Computed values

corundum (aluminum(III) oxide), defect pair of a substitutional Zn impurity at the Al site and a substitutional Zn impurity at the Al site (Zn<sub>Al</sub>–Zn<sub>Al</sub>), charge -1, spin 1/2, about C1 symmetry, nucleus: Zn with 6 O at 1.93 to 2.16 Å, part of the defect, 1.96 Å from the atom with the most spin by PBEsol on HSE06 geometries (remark: HSE06, which gave the structure, may spread the hole too far) -> quadrupole coupling eQVzz/h of ⁶⁷Zn 18.6 MHz, net spin on the atom (in its Voronoi cell) 0.070 electrons
interstitial-type Ag defect near the boundary of non-crystalline HfO<sub>2</sub> on non-crystalline InGaZn<sub>4</sub>O<sub>7</sub>, 3.7 Å into the amorphous InGaZn4O7 from interface 2, bonded to 4 O at charge +5, bonded to 3 O + 3 Zn at charge +1 by HSE06 (remark: one site in one model; a metastable level; the glass itself may hold the carrier; includes a wider rearrangement of the stack; involves a charge at which the stack's own anions bond to each other; the defect moves or rebonds away from this site; its depth differs with its charge) -> transition level above valence band of amorphous InGaZn4O7 (+4/+3) 0.81 eV, transition level below conduction band of amorphous InGaZn4O7 (+4/+3) 1.67 eV, transition level above valence band of amorphous HfO2 (+4/+3) 0.83 eV, transition level below conduction band of amorphous HfO2 (+4/+3) 4.72 eV, transition level above valence band of amorphous InGaZn4O7 (+3/+2) 1.52 eV, transition level below conduction band of amorphous InGaZn4O7 (+3/+2) 0.95 eV
hydrogen-covered (100) face of Si<sub>0.5</sub>Ge<sub>0.5</sub> (2×1 phase, one H bound to each dimer atom), band of the C-C stretch of CH3 bonded to C (mixed with the N-C stretch of CH2 bonded to C and N; the lower in wavenumber of 2 such; 2 modes per cell) at the reacting site after the step Si-H* + Hf(NEtMe)4 → Si-Hf(NEtMe)3* + HNEtMe, 1.2 nm² cell by r2SCAN+rVV10 (remark: one random arrangement of the alloy; the product may have lower forms) -> harmonic wavenumber of the band's lowest mode 900 cm-1, harmonic wavenumber of the band's highest mode 905 cm-1
unpassivated GaN(10-10) surface, reaction NH3 → NH2* + H* (dissociative adsorption), 0.99 nm² cell by transition-state theory on r2SCAN+rVV10 (remark: this method missed its lab check on barriers) -> log10 of the rate constant of crossing the barrier in s⁻¹ (from the adsorbed state, 100 °C) 11.7, log10 of the rate constant of crossing the barrier in s⁻¹ (from the adsorbed state, 200 °C) 11.9, log10 of the rate constant of crossing the barrier in s⁻¹ (from the adsorbed state, 300 °C) 12.0, log10 of the rate constant of crossing the barrier in s⁻¹ (from the adsorbed state, 400 °C) 12.1
a shorted capacitor of polar (Pca21) Hf0.5Zr0.5O2 (111) between Ru(0001) electrodes, 6 cation planes thick, ordered alloy, hcp Ru strained to fit the film, abrupt single-domain model, polarization counted from cubic fluorite, with Sn in place of all the outermost cations at its top interface, polarized toward the top interface, at the interface that the polarization points toward by r2SCAN+rVV10 (remark: not checked against measurements) -> areal density of contacts from the film's O to the electrode's Ru 15.5 per nm², shortest length of contacts from the film's O to the electrode's Ru 2.03 Å, mean length of contacts from the film's O to the electrode's Ru 2.10 Å, areal density of contacts from the film's Sn to the electrode's Ru 19.9 per nm², shortest length of contacts from the film's Sn to the electrode's Ru 2.65 Å, mean length of contacts from the film's Sn to the electrode's Ru 3.12 Å
luzonite Ga<sub>0.75</sub>Al<sub>0.25</sub>As, substitutional Cr impurity at the Ga site (Cr<sub>Ga</sub>), an ordered alloy by r2SCAN with HSE06 band edges (remark: such peaks were too low in GaN; this method missed its lab check on levels) -> emission peak if radiative (hole capture at charge -1) 0.77 eV
the gas-phase ligand exchange Cu(iPr-amd) + TiCl4 → CuCl + Ti(iPr-amd)Cl3, iPr-amd: N,N'-diisopropylacetamidinate by PW6B95-D3(BJ)//ωB97X-D3(BJ) (remark: not checked against measurements) -> reaction enthalpy at 298 K -77.2 kJ/mol
amorphous Ga-Zn oxide (Ga:Zn = 1:5), Zn atom (neighbours O at 1.96, 2.00 and 2.09 Å; nearest metal Zn at 2.75 Å; 2.11 Å from the defect) with the most spin in its sphere at an O vacancy holding one H (charge 0; as H on metal; the missing O was bonded to 4 Zn; nearest metals Zn at 2.0 Å, Zn at 2.0 Å, Zn at 2.1 Å, Zn at 2.3 Å and Zn at 3.5 Å) by LAK on r2SCAN geometries (remark: a learned potential made the glass; it may ionize in a larger cell; this form is never the stable one in HSE06) -> net s spin on the atom (in its PAW sphere) 0.077 electrons, net p spin on the atom (in its PAW sphere) 0.057 electrons, net d spin on the atom (in its PAW sphere) 0.006 electrons
In-site-doped InGaZnO<sub>4</sub> (R3m, Lu/(Lu + In) = 6.25 at.%, N_Lu = 7.7×10²⁰ cm⁻³), crystal with Ga and Zn in separate layers, periodic array of neutral dopants, at the undoped r2SCAN lattice by r²SCAN (remark: not checked against measurements) -> mean linear lattice strain if the cell were freed 0.031 %, lattice strain along c if the cell were freed -0.111 %, lattice strain perpendicular to c if the cell were freed 0.102 %, linear lattice strain per dopant density 0.40 Å³, computed change in the band gap from the dopants' lattice strain alone 0.000 eV
fluorinated monoclinic ZrO2(-111), with 18.0 F per nm², recoil ejection of F from the surface, kick 25° from the outward normal at a random open azimuth to the F atom, which has 1 F-Zr bond to the surface and is outermost, 1.33 nm² cell at 0 K by r2SCAN+rVV10 on r2SCAN geometries (remark: not checked against measurements) -> frozen-atom removal energy (to take neutral F far away with every atom frozen) 6.68 eV
the transition state in the aqueous cleavage of the Zn-Se bond of Zn(OH)(H2O)2-SeH (a cluster model of ZnSe) by water, 3 further explicit waters, in pure water, hydrolysis; at this point: Zn-Se breaks by ωB97M-V/SMD//B3LYP-D4 -> Zn-Se Wiberg bond order (bond to the leaving group) 0.05, intrinsic atomic orbital charge on the central Zn 1.54 e, intrinsic atomic orbital charge on the leaving Se -0.89 e
BPSG oxide with atomic ratios B/Si = 3/14 and P/Si = 2/14 (simulation cell Si<sub>28</sub>B<sub>6</sub>P<sub>4</sub>O<sub>75</sub>), reaction B-O + H2S → B-SH + H-O of one molecule with one B-O bond, at one 1.38 Å bond picked as typical, with the attacked B bonded to 3 O, and the leaving O to 1 B and 1 P at an angle of 142° to the bond by rev-vdW-DF2 on r2SCAN+rVV10 geometries (remark: the same calculation in r2SCAN+rVV10 missed its lab check on reaction energies; the glass is a bond-switching model) -> reaction energy (from the free gas and the empty glass, negative if favourable) 0.90 eV
reaction N2H4* → 2 NH2* on Ru(0001) precovered with 1.3 chd per nm², 1.59 nm² cell, chd: 1,3-cyclohexadiene by r2SCAN+rVV10//rev-vdW-DF2 (remark: the same calculation in rev-vdW-DF2 missed its lab check on clean surfaces' barriers; the search may have missed a lower arrangement of the layer; the clean surface's cell may differ in width) -> energy of the transition state less that on the clean surface, both relative to the gas 0.52 eV
free-standing graphene with a 16-atom hole (four rings, fused as in pyrene) whose 10 rim atoms each carry one F, in a periodic sheet of 122 atoms by r2SCAN+rVV10 -> radius of the widest straight channel through the sheet (to the nuclei) 2.82 Å, out-of-plane buckling 1.07 Å, largest displacement of an atom as the defect relaxes 1.67 Å
zincite (zinc monoxide), substitutional N impurity at the O site (N<sub>O</sub>), neutral, 1 unpaired electron by r²SCAN -> distance from N to Zn (the 3 nearest Zn) 1.95 Å, stretching force constant between N and Zn (the 3 nearest Zn) 6.2 eV/Å², distance from N to Zn (the 4th nearest Zn) 1.96 Å, stretching force constant between N and Zn (the 4th nearest Zn) 5.6 eV/Å²
adlayer of MeCp on Al-terminated D023-ZrAl3(110), 2.45 nm² cell by rev-vdW-DF2 (remark: not checked against measurements) -> mean formation energy per adsorbate (0.4 per nm², against CH4(g) and H2(g)) 5.30 eV, mean formation energy per adsorbate (0.8 per nm², against CH4(g) and H2(g)) 5.33 eV, mean formation energy per adsorbate (1.2 per nm², against CH4(g) and H2(g)) 5.32 eV, mean formation energy per adsorbate (1.6 per nm², against CH4(g) and H2(g)) 5.32 eV, mean formation energy per adsorbate (2.0 per nm², against CH4(g) and H2(g)) 5.34 eV, mean formation energy per adsorbate (2.4 per nm², against CH4(g) and H2(g)) 5.40 eV
wurtzite-phase Al<sub>0.67</sub>Sc<sub>0.33</sub>N (0001) layer between two grounded Ti-terminated TiN (111) contacts, 8 cation planes thick, ordered alloy with zigzag chains of the rarer cation, rock-salt TiN strained to fit the film, abrupt single-domain model, polarized from bottom to top, with one added H atom in the layer of cation plane 3 from the bottom, one per 55 Å², neutral cell, planes counted from the interface that the polarization points away from by r2SCAN+rVV10 (remark: not checked against measurements; the electrode is strained by up to 5.6%) -> density of states at the Fermi level in cation plane 1 0.051 per eV per cation, density of states at the Fermi level in cation plane 2 0.012 per eV per cation, density of states at the Fermi level in cation plane 3 0.0017 per eV per cation, density of states at the Fermi level in cation plane 4 0.00016 per eV per cation, density of states at the Fermi level in cation plane 5 0.00018 per eV per cation, density of states at the Fermi level in cation plane 6 0.00085 per eV per cation
In-Ga-O in the amorphous phase (In:Ga at. ratio 3:1), O atom (bonded to 4 In; 3.34 Å from the defect) at interstitial H (charge +1; as a hydroxyl; nearest metals In at 2.5 Å, In at 2.7 Å, In at 2.9 Å, In at 3.2 Å and In at 3.3 Å) by HSE06 on r2SCAN geometries (remark: such values missed their lab check; a learned potential made the glass) -> quadrupole coupling C_Q of ¹⁷O 3.44 MHz
one Bi adatom on a Si(111) surface whose top Si atoms each carry one CH<sub>3</sub>, unreacted with the surface by HSE06+D3(BJ)//r2SCAN+rVV10 (remark: the same calculation in r2SCAN+rVV10 missed its lab check) -> binding energy against the free atom (positive if bound) 0.24 eV
polar orthorhombic (Pca21) ZrO2 with Tb on 18.8% of the cation sites and compensating vacancies on 4.69% of the O sites, stress-free, one quasi-random Zr26Tb6O61 cell, uniform polarization reversal through the tetragonal structure by HSE06 on r2SCAN+rVV10 geometries (remark: not checked against measurements; the polar phase is strongly distorted; a more distorted form of the stress-free polar phase is lower; the tetragonal structure is distorted; the reversed state isn't stable) -> barrier to reach the tetragonal phase 4.7 meV per formula unit
an extra Co atom in amorphous ZnSnO3, charge +3, Fermi level at mid-gap, mean over cells' lowest sites by r²SCAN (remark: not checked against measurements; a learned potential made the glass) -> solution energy (against bulk Co) -1.61 eV, solution energy (against a free Co atom) -6.23 eV
near-interface N_O in an a-Al<sub>2</sub>O<sub>3</sub>/a-InGaZnO<sub>4</sub> stack, 1.4 Å into the amorphous Al2O3 from interface 2, at a site bonded to 3 Al by HSE06 (remark: one site in one model) -> net spin moment (charge state 0) 1 μB, length of the N atom's shortest bond, to Al (charge state 0) 1.851 Å, intrinsic atomic orbital (IAO) charge of the N atom (charge state 0) -0.77 e, largest Hirshfeld spin of one atom, on N (charge state 0) 0.75 μB
4-atom Sb cluster on TiN(111) capped by 1 ML F occupying the N sites of the following layer, lowest form found, unreacted with the surface by r2SCAN+rVV10 (remark: this method missed its lab check; rests on an intact structure that is metastable against reacting with the surface; an idealized termination) -> binding energy per atom against isolated adatoms (positive if bound) 2.23 eV, energy to detach one atom as an isolated adatom 3.77 eV
CH3 adsorbed on Si-terminated CoSi2(111) precovered with 6.3 CH2CHCH2 per nm², 1.12 nm² cell by rev-vdW-DF2 (remark: the surface itself rearranges; the search may have missed a lower arrangement of the layer) -> net Bader charge on the adsorbate -0.66 e, work function change on adsorption 0.07 eV, highest harmonic wavenumber of the adsorbate 3065 cm-1
a shorted capacitor of polar (Pca21) HfO2 (001) between Al(111) electrodes, 8 cation planes thick, fcc Al strained to fit the film, abrupt single-domain model, polarization counted from cubic fluorite by LDA on r2SCAN+rVV10 geometries (remark: the same calculation in r2SCAN+rVV10 missed its lab check; the electrode is strained by up to 7.3%; includes any change in the interface's bonding) -> change in the electron barrier on polarization switching (pointing away from the electrode minus toward it) -0.21 eV
a-Si:H (10% H, H<sub>12</sub>Si<sub>108</sub> cell), reaction Si-Si + HCl → Si-Cl + H-Si of one molecule with one Si-Si bond, at one 2.29 Å bond picked for a low transition state, with the attacked Si bonded to 4 Si, and the leaving Si to 4 Si at angles of 62°, 111° and 138° to the bond by transition-state theory on r2SCAN+rVV10 (remark: not checked against measurements; a learned potential made the glass; some cells of the glass have a lower form; the attacked bond doesn't fully break; no tunnelling or back reaction) -> log10 of the rate per bond in s⁻¹ (in equilibrium with the gas at 1 bar, 400 °C) 6.7, log10 of the rate per bond in s⁻¹ (in equilibrium with the gas at 1 bar, 900 °C) 6.6
reaction Cu(P(CH3)3)(Cp)* → Cu(cyclo[CCHCHCHCH])(P(CH3)3)* + H* on Al-terminated θ-CuAl2(001) precovered with 2.7 CH3CH(CH2)CH3 per nm², 1.83 nm² cell by harmonic transition-state theory on r2SCAN+rVV10//rev-vdW-DF2 (remark: the same calculation in rev-vdW-DF2 missed its lab check on clean surfaces' barriers; the barrier may be far too high, as the path may not begin at the reactant's lowest pose; the surface itself rearranges; the search may have missed a lower arrangement of the layer; may be too fast, as any rise to the separated fragments isn't counted) -> log10 of the reaction probability per collision from the gas (300 °C, if the layer doesn't block it) 0.0
amorphous SiO<sub>2</sub> with a surface OH density of 4.1 nm⁻², band of the C-C stretch of CH3 bonded to C (mixed with the C-C stretch of CH2 bonded to C and Si; one mode per cell) at the reacting site after the step O-H* + O-Si(nPr)Cl2* → (O)2Si(nPr)Cl* + HCl (earlier: Si(nPr)Cl3 binds at O-H and loses Cl as HCl), 1.5 nm² cell by rev-vdW-DF2 (remark: such values missed their lab check in r2SCAN+rVV10; one small patch, and a learned potential made the glass; the product may have lower forms) -> harmonic wavenumber 1024 cm-1
Si-H/NH-terminated β-Si<sub>3</sub>N<sub>4</sub>(0001) at 6.0 and 6.0 nm⁻² respectively, etch step (*N)2(*NH)SiH + H2O(g) → (*N)2(*NH)Si(OH) + H2(g) (H2O replacing H), 1.50 nm² cell by r2SCAN+rVV10 (remark: charges from the smooth valence density) -> Bader charge of the reacting Si atom at the transition state 3.08 e, Bader charge of the reacting O atom at the transition state -1.42 e
ordered Mg<sub>0.5</sub>Zn<sub>0.5</sub>O (Pmc2<sub>1</sub>), substitutional As impurity at the Mg site (As<sub>Mg</sub>), an ordered alloy, in the growth that favours it most, with chemical potentials relative to the elements of 0 eV for As and -3.64 eV for Mg by r2SCAN with HSE06 band edges (remark: the host itself is unstable; the chemical potentials are unsure; not checked against measurements) -> formation energy with Fermi level at valence band top (charge +2) -2.75 eV, formation energy with Fermi level at valence band top (charge +1) -1.24 eV, formation energy with Fermi level in mid gap 0.69 eV
BP (space group F-43m) doped with Mg to 2.7×10²¹ cm⁻³ (6.25% substitution of B), periodic array of neutral dopants, at the undoped r2SCAN lattice, no spin-orbit coupling by HSE06 on r2SCAN geometries (remark: not checked against measurements; its carriers are neither clearly free nor bound) -> shift of the conduction band edge on doping (aligned at the host's cores) 0.176 eV, spectral weight kept by the conduction band edge 88 %, share of the conduction band edge on Mg 1.7 %
reaction CoCp(CO)2* → Co(cyclo[CCHCHCHCH])(CO)2* + H* on Co/Si-terminated CoSi(100) precovered with 15.4 H per nm², 1.56 nm² cell by harmonic transition-state theory on optB88-vdW//rev-vdW-DF2 (remark: the same calculation in rev-vdW-DF2 missed its lab check on clean surfaces' barriers; the barrier may be too high, as the path starts above the reactants' lowest state; may be too fast, as any rise to the separated fragments isn't counted) -> log10 of the forward rate constant in s⁻¹ (200 °C) 5.8, log10 of the forward rate constant in s⁻¹ (300 °C) 7.0, log10 of the forward rate constant in s⁻¹ (400 °C) 7.8, log10 of the reaction probability per collision from the gas (300 °C, if the layer doesn't block it) -0.1